compound, symmetry, case, method, mean atomic volume [Å^3/atom]
B2 RhAl, Pm-3m, -1% biaxial strain in the (110) plane, DFT-PBEsol, 13